When HfTiNi2Ge4 [P4mm] is calculated with optB88-vdW, the density of states within about 0.4 eV of the Fermi level is 0.670 states/eV per atom.
When a Fe-on-Cu substitution (site 1 of 3) in Ca3Cu4 [R-3] (1 in 16) is calculated with DFT-PBEsol, the density of states within about 0.4 eV of the Fermi level is 0.534 states/eV per atom, the spin polarisation near the Fermi level is -20.45 %, the net spin moment of the cell is 1.435 μB and the largest spin moment on one atom is 2.192 μB.